DFT results

[r²SCAN+rVV10 on rev-vdW-DF2 geometries] unpassivated (110) face of rutile-structured TiO2, ordered monolayer of the thiol C6HF5S (R-SH → RS* + H*, R = pentafluorophenyl, H* on a surface anion) (remark: not checked against measurements; sensitive to the slab's thickness; a small difference, which magnifies errors; at one density or more, not every molecule is bonded to the surface; at one density or more, protons moved, so the layer isn't quite the equation's product): ΔE per added molecule (2.61 → 3.49 molecules/nm², ΔE < 0 favorable) = -0.9 eV